Task: estimate the PBEsol (partly with r2SCAN force constants) + T-matrix result for interstitial boron (B<sub>i</sub>) in diamond cubic elemental silicon [Fd-3m] (charge +1) (remark: not checked against measurements; from a small supercell, whose images affect the defect strongly).
Answer: ν<sub>res</sub>, lowest resonant scattering frequency of phonons, sharp or broad, from phase shifts 6.3 THz

Task: estimate the PBEsol (partly with r2SCAN force constants) + T-matrix result for chromium replacing boron (Cr<sub>B</sub>) in c-boron nitride (charge +1, 2 unpaired electrons) (remark: not checked against measurements; the defect's scattering is probably a little low; a charged defect's resonance can depend on the cell's size; leaves out scattering by the defect's spin or reorientation; from a small supercell, whose images affect the defect strongly).
Answer: ν<sub>res</sub>, lowest resonant scattering frequency of phonons, sharp or broad, from phase shifts 6.8 THz

Task: estimate the PBEsol (partly with r2SCAN force constants) + T-matrix result for V on Al's site in wurtzite AlN [P63mc] (neutral, 2 unpaired electrons) (remark: not checked against measurements; leaves out scattering by the defect's spin or reorientation).
Answer: ν<sub>res</sub>, lowest resonant scattering frequency of phonons, sharp or broad, from phase shifts 4.2 THz

Q: What does r2SCAN + T-matrix give for F on C's site in 4H-SiC [P63mc] (4H polytype, hexagonal (h) C site, charge +3) (remark: not checked against measurements; the defect's scattering is probably a little low; a charged defect's resonance can depend on the cell's size; rough, as a distortion around the defect is nearly unstable)?
A: The ν<sub>res</sub>, lowest resonant scattering frequency of phonons, sharp or broad, from phase shifts is 3.6 THz.

Q: What does r2SCAN + T-matrix give for a gallium substitutional (Ga<sub>C</sub>) in cubic diamond (carbon) (charge -1) (remark: not checked against measurements)?
A: The ν<sub>res</sub>, lowest resonant scattering frequency of phonons, sharp or broad, from phase shifts is 8.5 THz.

Task: estimate the PBEsol (partly with r2SCAN force constants) + T-matrix result for Se on O's site in alpha-Al2O3 [R-3c] (charge +4, Se relaxed off the site, like an interstitial beside a vacancy) (remark: not checked against measurements; the defect's scattering is probably a little low; a charged defect's resonance can depend on the cell's size).
Answer: ν<sub>res</sub>, lowest resonant scattering frequency of phonons, sharp or broad, from phase shifts 3.4 THz

Q: What does PBEsol (partly with r2SCAN force constants) + T-matrix give for iridium replacing gallium (Ir<sub>Ga</sub>) in zinc-blende gallium monoarsenide (neutral) (remark: not checked against measurements; rough, as its electronic state depends on the k-points; the force constants are rough; sensitive to a small gap between the defect's levels)?
A: The ν<sub>res</sub>, lowest resonant scattering frequency of phonons, sharp or broad, from phase shifts is 0.94 THz.